First-principles data

Q: What does G0W0 from r²SCAN + r²SCAN relaxation energies give for an interstitial chlorine atom in polar orthorhombic zirconia (remark: a lower state may be missing; the guest may have taken a host atom's site; the host's gap may be too narrow; the carriers probably lie mostly on the host's atoms; not converged with the cell's size; not checked against measurements)?
A: The (+/−) CTL above the VBM is 2.14 eV and the (−/2−) CTL above the VBM is 5.18 eV.

Task: estimate the scalar-relativistic Hartree-Fock result for the In + Pt system (two neutral atoms in free space) (lowest electronic state found, relative to the separate atoms) (remark: not checked against measurements; lacks spin-orbit coupling, which matters here).
Answer: two-body interaction energy at 1.1 Å separation 199.6 eV, two-body interaction energy at 1.2 Å separation 130.6 eV, two-body interaction energy at 1.3 Å separation 86.20 eV, two-body interaction energy at 1.4 Å separation 56.43 eV, two-body interaction energy at 1.5 Å separation 36.32 eV and two-body interaction energy at 1.6 Å separation 23.01 eV

Q: What does optB88-vdW//rev-vdW-DF2 give for the reaction TiI4* + SiI3* → TiI3* + SiI4* on Si-terminated TiSi(210) (axes b < c < a) (remark: this method puts whole depositions too far uphill; an adsorbate has partly split)?
A: The ΔE of reaction with adsorbates at infinite separation is 0.13 eV.

Task: estimate the RPBE//r²SCAN+rVV10 result for the removal of one surface atom as HfF4(g) on OH-covered m-HfO₂(001) with 7.6 nm⁻² bridge-bonded OH, after one-for-one F-for-OH exchange of 5.7 OH nm⁻² (1.05 nm² cell) (remark: not checked against measurements; an upper bound).
Answer: energy cost of removal at the easiest site found, with any ligands abstracted from the surface 3.07 eV

Q: What does PBE0-D3(BJ)//ωB97X-D3(BJ) give for the gas-phase oxidative addition Ir(MeCp) + SiH2Cl2 → Ir(SiH2Cl)(MeCp)Cl (remark: the same calculation in ωB97M-V missed its lab check on transition metals' reaction enthalpies; strong spin-orbit coupling is left out)?
A: The molar reaction enthalpy Δ_rH at T = 298 K is -326.9 kJ mol⁻¹.

Q: What does r²SCAN+rVV10 give for the reaction O-Zr(C5H5)(NMe2)2* + H → O-Zr(C5H5)(NMe2)* + HNMe2 (ligand's removal by a hydrogen atom; following O-H* + ZrCp(NMe2)3 → O-Zr(C5H5)(NMe2)2* + HNMe2; the grafted Zr is bonded to one O of the surface) on hydroxylated (101) surface of α-cristobalite SiO₂, 4.9 OH nm⁻², all single silanols (1.63 nm² cell) (remark: not checked against measurements; other bonds change too)?
A: The reaction energy from separated reactants to separated products is -0.73 eV, the reaction energy from separated reactants to adsorbed products, before desorption is -1.94 eV and the energy needed to release the adsorbed product into the gas phase is 1.20 eV.

Task: estimate the rev-vdW-DF2 on r²SCAN+rVV10 geometries result for lone cesium adatom on suspended monolayer 1H-MoS₂ with a molybdenum monovacancy (remark: the same calculation in r2SCAN+rVV10 missed its lab check).
Answer: E_b at the lowest-energy site, relative to the free atom (positive = bound) 3.38 eV, energy at the top of the pass-through barrier, relative to the atom far from the sheet 2.03 eV, energy change from an adatom on the pristine sheet to the most stable site -1.54 eV and saddle-point energy for permeation through the sheet, relative to an adatom on the pristine sheet 3.88 eV

Q: What does HSE06 hybrid DFT give for indium-site ruthenium in bixbyite indium oxide (No. 206) (in its lowest form at each charge) (remark: the supercell may bias an open shell's anisotropy; not checked against measurements)?
A: The rate of change of formation energy with (001) in-plane biaxial tensile strain at charge 0 is 61 meV/%, the minimum ∂E_form/∂ε over orientations, uniaxial tension along [110] with lateral relaxation, charge state 0 is 17 meV/% and the highest slope of formation energy vs. tensile strain among defect orientations, uniaxial stress along [110], charge 0 is 25 meV/%.

Task: estimate the DFT (PBEsol) result for indium-doped wurtzite GaN (16.7% of cation sites) ((0001) film at -3% biaxial strain, one quasi-random Ga40In8N48 cell) (remark: the same calculation in HSE06 missed its lab check).
Answer: calculated bandgap energy (counting any defect levels) 1.37 eV

Task: estimate the optB86b-vdW on r²SCAN geometries result for vacancy-mediated silver diffusion in cubic hafnium nitride (No. 225) (on Hf's site, paired with a vacancy of Hf) (remark: not checked against measurements; activation energies built on it missed their lab check).
Answer: migration barrier in all three dimensions 3.62 eV and highest saddle-point energy for solute jumps, relative to the most stable solute–vacancy pair 0.51 eV

Task: estimate the detailed balance with unit sticking on RPBE//rev-vdW-DF2 result for BH₂N(CH₃)₂ adsorbed on the Mo(321) surface (remark: the same calculation in rev-vdW-DF2 missed its lab check on binding energies).
Answer: log10 of the desorption rate constant in s⁻¹ at 200 °C 3.9, log10 of the desorption rate constant in s⁻¹ at 300 °C 6.3 and log10 of the desorption rate constant in s⁻¹ at 400 °C 7.9

Task: estimate the HSE06 hybrid DFT result for an interstitial titanium atom in beta-silicon nitride (No. 176) (charge +2, spin 1, about S6 symmetry, nucleus: Ti with 6 N at 2.39 Å, part of the defect and with the most spin) (remark: transition-metal guests' couplings missed their lab check; much of the isotropic part may be the PAW potential's error; the orbital term is left out, and may be large).
Answer: smallest-magnitude principal value of the ⁴⁷Ti hyperfine tensor 38.4 MHz, ⁴⁷Ti principal hyperfine coupling constant (intermediate in magnitude) 39.4 MHz, ⁴⁷Ti principal hyperfine coupling constant (largest in magnitude) 39.4 MHz and core contribution to A_iso(⁴⁷Ti) 51.2 MHz

Q: What does scalar-relativistic ωB97M-V give for an isolated pair of neutral Te and Tl atoms (lowest electronic state found, head-on collision, by centre-of-mass energy) (remark: not checked against measurements; lacks spin-orbit coupling, which matters here)?
A: The r_min(E = 1 eV) is 2.093 Å, the r_min(E = 3 eV) is 1.996 Å, the r_min(E = 10 eV) is 1.808 Å, the r_min(E = 30 eV) is 1.574 Å and the r_min(E = 100 eV) is 1.293 Å.

Q: What does r²SCAN-D4/SMD//B3LYP-D4 give for the reaction of HF with Si(NH₂)₃(OSiH₃) in water to give SiF(NH₂)₃ and SiH₃(OH) (undissociated molecules at 1 mol/L in pure water, no explicit solvent) (remark: checked against only a few measurements; the continuum hydrates HF too weakly)?
A: The Gibbs free energy of reaction at 25 °C is -40.5 kJ mol⁻¹.

Q: What does r2SCAN meta-GGA give for an O atom (bonded to 2 In and 1 Ga; 3.72 Å from the defect) at interstitial H (charge +1; as a hydroxyl; nearest metals Ga at 2.4 Å, Zn at 2.5 Å, Zn at 2.6 Å, Zn at 2.8 Å and Ga at 2.9 Å) in amorphous oxide with a metal composition of In:Ga:Zn = 1:1:2 (remark: not checked against measurements; a learned potential made the glass; without the cell's charged background, about 0.2 eV higher per unit of positive charge; with the core hole its sign may differ)?
A: The O 1s BE shift (initial state only) vs. mean O BE of the defect-free film is 0.08 eV and the initial-state O 1s core-level binding energy shift relative to the same atom in the defect-free structure is -0.01 eV.

Task: estimate the r²SCAN+rVV10 result for the band of the Si-H stretch of SiH bonded to Cl and two Si (one mode per cell) at the reacting site before the step Cl* + H* → HCl(g) (with one atom from each of two neighbouring top atoms that aren't dimerised (SiH-Cl and GeH-H); each site atom also has an outer H) on Si(001)-(2×1):H surface (termination intact outside the sites involved) (2.4 nm² cell) (remark: not checked against measurements; this method's intensities are noisy on Si and Ge, and weak ones by twofold or more).
Answer: IR intensity per cell from the dynamic dipole normal to the surface 0.0 km/mol

Task: estimate the r²SCAN+rVV10//rev-vdW-DF2 result for the surface reaction cyclo[CH(O)CHCHCHCHCH](ads) → cyclo[CCHCH(O)CHCHCH](ads) + H(ads) on Ir(211) (remark: not checked against measurements).
Answer: ΔE of reaction with adsorbates at infinite separation 0.22 eV

Task: estimate the r²SCAN with semicore states result for an O atom (bonded to 1 In, 1 Ga and 2 Zn at 1.89 to 2.34 Å) in a-InGaZnO₄ (defect-free, quenched sample 2) (remark: such values missed their lab check; a learned potential made the glass).
Answer: ¹⁷O quadrupolar coupling constant C_Q 3.67 MHz

Task: estimate the r²SCAN+rVV10 result for an Al atom (bonded to 3 Cl, and to Ru of the surface) of intact adsorbed AlCl3 on Ru(0001) with 1 ML of H in fcc sites (coverage 0.99 per nm²).
Answer: d(Al–Cl) 2.13 Å, distance from adsorbate Al to the bonded surface Ru atom 2.78 Å and z − z(top heavy atom of the adsorbate-free surface) 2.9 Å

Task: estimate the LAK + Boltzmann transport with a constant relaxation time result for tetragonal PdSb₃Zr₂ (No. 115) (r2SCAN structure) (remark: the same calculation in r2SCAN missed its lab check on Hall coefficients for a constant mean free path; a component's sign depends on the scattering that is assumed; so anisotropic that a polycrystal's value can lie far from the mean).
Answer: low-field Hall coefficient R_0 for H ∥ a at T = 295 K 7.88 ×10⁻¹⁰ m³/C, low-field ordinary Hall coefficient R_H at 295 K for B ∥ c -0.308 ×10⁻¹⁰ m³/C and orientationally averaged weak-field ordinary Hall coefficient at 295 K 5.15 ×10⁻¹⁰ m³/C

Task: estimate the r²SCAN-D4/SMD//B3LYP-D4 result for the aqueous cleavage of the Sn-O bond of Sn(CH3)(OH)2-OSn(OH)2CH3 (a cluster model of a tin-oxo resist) by HF2⁻ (3 further explicit waters, etchant at 1 mol/L, a path on which the metal first binds the new group) (remark: this method missed its lab check; in ωB97M-V/SMD it lies below a neighboring minimum, so is no barrier from that side; includes the metal's uptake of water; the metal may hold too few waters; forms with a further bridge, which can be much lower, were left out).
Answer: free energy of TS1 (Sn–F formation with H transfer) relative to the isolated reactants at 25 °C 0.7 kJ mol⁻¹

Q: What does ωB97M-V//ωB97X-D3(BJ) give for gaseous Mn(EtCp) (name: (ethylcyclopentadienyl)manganese) (remark: not checked against measurements)?
A: The EA_v is 0.62 eV, the electron affinity E(optimized neutral) − E(optimized anion) is 0.78 eV and the VDE of the anion is 1.41 eV.

Task: estimate the r2SCAN meta-GGA result for (111) cleavage with Ca replacing Cu atoms at the fracture plane in cubic copper (No. 225) (4.52 Ca per nm² or 1 per 4 primitive cells of the plane, neutral cell, cut between atomic planes 2.06 Å apart).
Answer: tensile stress across the cleavage plane when rigidly opened by 0.25 Å 13.5 GPa, tensile stress across the cleavage plane when rigidly opened by 0.45 Å 16.7 GPa, tensile stress across the cleavage plane when rigidly opened by 0.53 Å 16.9 GPa, tensile stress across the cleavage plane when rigidly opened by 0.65 Å 16.5 GPa, tensile stress across the cleavage plane when rigidly opened by 0.9 Å 14.5 GPa and tensile stress across the cleavage plane when rigidly opened by 1.4 Å 9.11 GPa

Task: estimate the PBEsol with a finer k-mesh on r²SCAN+rVV10 geometries result for a wurtzite AlN(0001) thin-film capacitor with its top and bottom Ni(110) electrodes shorted together (8 cation planes thick, fcc Ni strained to fit the film, abrupt single-domain model) (remark: the same calculation in r2SCAN+rVV10 missed its lab check; includes any change in the interface's bonding).
Answer: change in electron barrier height on polarisation reversal (pointing away from the electrode minus towards it) 0.53 eV

Task: estimate the r2SCAN meta-GGA result for an In atom (bonded to 6 O at 2.07 to 2.39 Å) in a-In-Ga-O (cation ratio In:Ga = 3:1) (defect-free, quenched sample 1) (remark: such values missed their lab check, which had only other elements; a learned potential made the glass).
Answer: ¹¹⁵In quadrupole coupling C_Q (eQV_zz/h) -255 MHz and EFG asymmetry parameter η 0.65

Q: What does RPBE ΔSCF on r²SCAN+rVV10 geometries give for a surface Si atom (bonded to 4 Ni and Si, and to N of the adsorbate; level with the adsorbate-free surface's top heavy atom) beside intact adsorbed N2O on clean NiSi(010) slab (Miller indices referred to the Pnma cell with b shortest) (coverage 0.89 per nm²) (remark: its lab check passed, but had no case like this; the thin slab distorts; the surface is metastable, as it has a lower form; at best metastable, as a reacted form is lower; a bond of the surface opens)?
A: The Si 2p3/2 XPS peak position on a Fermi-referenced binding-energy scale calibrated with one measured line is 99.64 eV and the ΔE_B(Si 2p3/2) relative to the substrate line is -0.04 eV.

Task: estimate the transition-state theory on r²SCAN+rVV10 result for the reaction Mo(MeCp)(CO)2(NO) → Mo(MeCp)(CO)2(NO)* (between the inhibitors; Mo(MeCp)(CO)2(NO) = dicarbonyl(methylcyclopentadienyl)(nitrosyl)molybdenum) at a full inhibitor layer of acetylacetone (enol) (bound by Hacac → C5H7O2* + ½ H2; 3.4 per nm²), less one molecule per cell, on clean TiN(100) surface (1.78 nm² cell, gas at 10 Pa) (remark: not checked against measurements; from a constrained structure, not a true saddle; the top may be a constrained point on the way into the layer; with estimated vibrations).
Answer: lg(r_net / s⁻¹) per site, competing pathways excluded, T = 150 °C -2.0, lg(r_net / s⁻¹) per site, competing pathways excluded, T = 250 °C -2.2 and lg(r_net / s⁻¹) per site, competing pathways excluded, T = 350 °C -2.3

Q: What does rev-vdW-DF2 give for the elementary step CHCHCH* + * → C₂H₂* + CH* on tetragonal MoSi₂(112) with Si termination (remark: the surface itself rearranges)?
A: The C–C distance at the transition state (breaking bond) is 1.83 Å, the magnitude of the TS imaginary frequency with the slab atoms held fixed is 364 cm^-1, the Bader charge on the adsorbate in the transition state (net) is -2.30 e and the ΔZPE‡ (forward) is -0.07 eV.

Q: What does r2SCAN meta-GGA give for silicon-site gallium next to a carbon interstitial in 4H-silicon carbide (No. 186) (4H polytype, charge +1, Cs symmetry, local vibrational mode: the only one, mainly a stretch of C-C)?
A: The fractional contribution of the defect's carbon atom to the kinetic energy of the mode is 0.51, the fractional contribution to the mode kinetic energy from one C neighbor 1.25 Å from the defect's C is 0.49 and the vibration angle of the defect's C atom with respect to the c-axis is 36 deg.

Task: estimate the ωB97M-V/C-PCM//B3LYP-D4 result for the Al-Sb hydrolysis step in acidic wet etching of AlSb (modeled by the Al(OH)₂(H₂O)-SbH₂ cluster) with aqueous H₃O⁺ (3 further explicit waters, etchant at 1 mol/L, hydrolysis) (remark: this method missed its lab check; the metal has fewer neighbors than in many solids, so may react far more easily than its film; the metal may hold too few waters; ωB97M-V's barriers on metals are below measured ones).
Answer: Gibbs energy of activation at 25 °C taken as the largest increase from the reactants or any preceding minimum 45.2 kJ mol⁻¹ and log10 of the per-bond transition state theory rate in s⁻¹ at 25 °C in 1 M etchant 4.9

Q: What does ωB97M-V/C-PCM//B3LYP-D4 give for Zr–O bond cleavage in ZrF₃-OZr(OH)₃ (a cluster model of ZrO₂) by H₃PO₄ in aqueous solution (3 further explicit waters, etchant at 1 mol/L, a path on which the metal first binds the new group) (remark: this method missed its lab check; the change with temperature is unreliable; the metal has fewer neighbors than in many solids, so may react far more easily than its film; the metal may hold too few waters; ωB97M-V's barriers on metals are below measured ones; forms with a further bridge, which can be much lower, were left out)?
A: The log10 of the per-bond transition state theory rate in s⁻¹ at 80 °C in 1 M etchant is 1.4 and the log10 of the per-bond transition state theory rate in s⁻¹ at 160 °C in 1 M etchant is 3.4.

Task: estimate the LAK on r²SCAN geometries result for an O atom (bonded to 3 In and 1 Ga; 3.49 Å from the defect) at interstitial H (charge -1; as a hydroxyl; nearest metals In at 2.6 Å, Ga at 2.6 Å, Ga at 2.8 Å, In at 2.8 Å and In at 3.1 Å) in amorphous oxide with a metal composition of In:Ga:Zn = 10:1:1 (remark: such values missed their lab check; a learned potential made the glass; it may ionize in a larger cell; metals trap two of the electrons, and in HSE06 such forms are almost never as stable as charge +1; includes a lasting rearrangement of the glass).
Answer: ¹⁷O quadrupolar coupling constant C_Q 1.82 MHz